compound, space group, system, theory, result
HoUSe4, C2/m, -, r2SCAN+rVV10, m* of holes at 5° from the normal to (001) 0.57 m_e; m_h* (∥ b) 1.8 m_e; effective mass of holes at 5° to the a-axis 2.7 m_e
Mg4Al3, P63/m, -, r²SCAN, imaginary dielectric function ε_2 (interband only) at 3 eV 4.9; imaginary dielectric function ε_2 (interband only) at 5 eV 1.0
BaMg4Zn, Pmma, -, r²SCAN, density of states at the Fermi level 0.50 per eV per atom
tetragonal Y4Ru3Ag, #123, 99Ru nuclear gamma resonance (NGR) spectrum, r²SCAN, site-averaged isomer shift δ_IS (rel. to Ru metal) -0.13 mm/s